First-principles data

r2SCAN gives Ba4Ga8Ge15 (I-42m) a formation enthalpy of -0.40 eV per atom. HSEsol gives ordered GeSe0.2S0.8 (C2/m, no. 12) a formation enthalpy of -0.17 eV per atom. r²SCAN+rVV10 predicts that MoCuCsTe4 (I-4, no. 82) has a formation enthalpy of -0.41 eV per atom. r²SCAN+rVV10 predicts that B2SeS (R3m) has a formation enthalpy of -0.33 eV per atom. HSE06 gives Cu2Ba3LiSe2SF3 (Pmmn, no. 59) a formation enthalpy of -2.38 eV per atom. r2SCAN gives Zr3MgC2N2 (I4/mmm, no. 139) a formation enthalpy of -1.24 eV per atom. r²SCAN+rVV10 predicts that Ca3MoO6 (P21/c) has a formation enthalpy of -2.99 eV per atom. r2SCAN gives ordered Sc0.25Al0.75N (Amm2, no. 38) a formation enthalpy of -1.57 eV per atom. r2SCAN gives AuHf10C8S3 (C2/m, no. 12) a formation enthalpy of -1.16 eV per atom. r²SCAN+rVV10 gives In5Te (P-3m1) a formation enthalpy of -0.10 eV per atom. r2SCAN gives WTi4N5 (I4/m, no. 87) a formation enthalpy of -1.54 eV per atom. r2SCAN gives Zn2Ni5B2As (P4/mbm, no. 127) a formation enthalpy of -0.19 eV per atom.